Simulation summary

Task: estimate the hybrid DFT (HSE06) result for MgPb4SSe4 (space group I4/m) (-0.5% biaxial strain in the (001) plane).
Answer: effective mass of electrons 0.21 m0

Q: What does SCAN+rVV10 give for MgRaAsH (space group P3m1)?
A: The atomic volume is 24 Å³ per atom.